compound	space group	system	theory	remark	result
F6 Mo1 Ni1	R3̄	+2.4% [0001] uniaxial strain, lateral dimensions fixed	M06-SX	-	calculated band gap E_g 2.92 eV
C1 Fe7 In1 N1	P4/nmm	-	PBEsol	-	calculated band gap E_g 0.00 eV
Cu1 O3 Rh1	C2/m	-	PBEsol	doubtful: the average over energy may be far from the value at the Fermi level itself, and can even change the other way	average DOS within approximately ±0.2 eV of the Fermi level 0.760 states/eV per atom
Al1 Ni2 Pd1	P4/mmm	-	SevenNet-0 (machine-learned potential)	-	stiffness matrix element C44 85.67 GPa; Poisson's ratio (Hill) 0.338; aggregate compressional wave velocity V_P 5.306 km s⁻¹; transverse sound velocity v_t of the polycrystalline aggregate 2.627 km s⁻¹; Debye characteristic temperature from elastic data 378.7 K